Rb4GaI5 in I4, no. 79 by MACE-MPA-0 (machine-learned potential) -> softest optical mode frequency at q = 0 (negative if unstable) 17.95 cm⁻¹
Ir2Si in P-62m, on the lattice of Pt2Si by r2SCAN -> softest optical mode frequency at q = 0 (negative if unstable) -78.08 cm⁻¹
Mg4IrCuIn2 in P-6m2, no. 187 by MACE-MPA-0 (machine-learned potential) -> softest optical mode frequency at q = 0 (negative if unstable) 53.22 cm⁻¹
Y2Ir2Li in Immm by PET-OMat-S (machine-learned potential) -> softest optical mode frequency at q = 0 (negative if unstable) 84.28 cm⁻¹
MnCuN in P4/nmm, at 12 GPa by r2SCAN -> softest optical mode frequency at q = 0 (negative if unstable) 123.2 cm⁻¹
La2Ru2GeSi in P4mm, no. 99, external pressure of 4 GPa by HSE06 -> softest optical mode frequency at q = 0 (negative if unstable) 104.3 cm⁻¹
ZrIn2Ga in I4/mmm, no. 139 by PBEsol -> softest optical mode frequency at q = 0 (negative if unstable) 88.14 cm⁻¹
FrPdH in Cmcm, no. 63 by PBEsol -> softest optical mode frequency at q = 0 (negative if unstable) 27.24 cm⁻¹